Compound & Symmetry & Functional & avg. NN distance at the Pb site (12 neighbors) [Å] \\
\hline
In10GaPb & C2 & GGA-PBE & 3.441 \\